First-principles data

VNi12AuZn2 (space group I4/mmm), (110) surface by r²SCAN => surface energy 2.23 J/m2
Ba4Zr3TiO12 (space group I4mm) by HSE06 => volume per atom 14.2 Å3/atom